r2SCAN+SOC gives a neutral silver-on-aluminum antisite (Ag_Al) (next to 2 Ag, 6 Al and 4 Cu) in orthorhombic Al2CuAg2 [Imm2, #44] (supercell size: 35 atoms, reference: pure elements) (remark: doubtful: it includes the strain energy of another functional's geometry) an energy of formation of 0.38 eV.

DFT-r2SCAN predicts that Re substituting for Al in Ti3AlC [R-3m] (1 in 7) has an energy of substitution of 0.87 eV.